We ran PET-OMat-S (machine-learned potential) on Ba₂IrRuIn₄ (Amm2) (remark: without LO-TO splitting) and found that its top optical phonon is 159 cm⁻¹.